Computed values

Crystal  System  Method  Remark  Arrhenius Ea of the reaction from the adsorbed state at 250 °C [eV]  log k (base 10, k in s⁻¹) for the surface reaction from the adsorbed state at 250 °C  log10 of the reverse rate constant in s⁻¹ at 250 °C  log10 of the reactive sticking probability at 250 °C
amorphous SiO2 surface bearing 4.1 OH groups per nm²  reaction Ru(tmm)(CO)3 → Ru(tmm)(CO)2* + CO (Ru(tmm)(CO)3 = tricarbonyl(trimethylenemethane)ruthenium) at a full inhibitor layer of HCOOH (bound by HCOOH + OH* → CHO2* + H2O; 4.1 per nm²), 1.45 nm² cell, gas at 10 Pa  transition-state theory on ωB97M-V//r2SCAN+rVV10  not checked against measurements; an unconfirmed saddle; one patch of a glass that a learned potential made; the slab has a lower form; with estimated vibrations  1.56  -3.1  10.6  -16.3